First-principles data

We ran PET-OMat-S (machine-learned potential) on Hg3BeTe4 (I-42m) and found that its lowest zone-center optical phonon frequency (negative if imaginary) is 24.91 1/cm.